Computed values

| crystal | symmetry | case | theory | remark | result |
|---|---|---|---|---|---|
| Si(001)-(2×1):H surface (termination intact outside the sites involved) | - | band of the symmetric Si-H stretch of SiH3 bonded to Si (one mode per cell) at the reacting site after the step Si2H6(g) → Si2H5* + H* (at the two atoms of one dimer (bare Si and bare Ge)), simulation cell of 2.4 nm² | rev-vdW-DF2 | the product may have lower forms | harm. freq. 2128 1/cm |
| Q³ α-cristobalite SiO2(101) surface (4.9 SiOH nm⁻²) | - | band of the O-H stretch of hydrogen-bonded OH bonded to Si (the lower in wavenumber of 2 such; one mode per cell) at the reacting site after the step O-H* + SiMe2(NMe2)2 → O-SiMe(NMe2)2* + CH4, simulation cell of 1.6 nm² | rev-vdW-DF2 | such values missed their lab check in r2SCAN+rVV10; the product may have lower forms | harm. freq. 2523 1/cm |
| hydroxylated monoclinic HfO2(-111) with terminal and bridging OH densities of 2.3 and 2.3 nm⁻² respectively | - | band of the torsion of OH bonded to Hf (mixed with the motion of the slab's own bonds; one mode per cell) at the reacting site before the step O-H* + WF6 → O-WF5* + HF, simulation cell of 1.3 nm² | rev-vdW-DF2 | such values missed their lab check in r2SCAN+rVV10; less sure, as it couples to atoms that were held | harm. freq. 544 1/cm |
| hydroxylated α-Al2O3(0001), with 15.3 bridging OH per nm² | - | band of the antisymmetric Mo-O stretch of O bonded to two Al and Mo (mixed with the bend of OH bonded to two Al; skeletal bend at Al bonded to six O; one mode per cell) at the reacting site after the step O-H* + O-MoF5* → (O)2MoF4* + HF (earlier: MoF6 binds at O-H and loses F as HF), 1.4 nm² cell | r2SCAN+rVV10 | such values missed their lab check in r2SCAN+rVV10; the product may have lower forms; less sure, as it couples to atoms that were held | harm. freq. 738 1/cm |
| wurtzite gallium mononitride | - | (H_i–Mn_Ga) defect complex, charge +1, Cs symmetry, local vibrational mode: the 4th highest of 4, mostly of atoms other than the defect's H, in a phonon gap | DFT-r2SCAN | its lab check passed, but had no case like this | harm. freq. 478 1/cm; harmonic vibrational frequency of the deuterated defect (H → D) 453 1/cm; harmonic vibrational frequency with one ¹⁴N atom 1.02 Å from the defect's H replaced by ¹⁵N 468 1/cm |
| beta-trisilicon tetranitride | P63/m | (H_i–Al_Si) defect complex, charge 0, C1 symmetry, local vibrational mode: the highest of 5, mainly a stretch of N-H | RPBE at r2SCAN's lattice | rough, as the stretch pulls hard on its neighbours | harm. freq. 2620 1/cm |